Formula; Space group; Case; Method; Heat of solution of Mo [eV]; Heat of solution of Mo at saturation [eV]; Change of volume by one atom of Mo [Å³]
hafnium zirconium nitride (HfZr2N3); P-3m1, #164; dilute Mo solute; r²SCAN; 0.24; 0.27; -2.5
C1 N3 Zr4; R-3m, #166; dilute Mo solute; r²SCAN; 0.52; 0.84; -4.5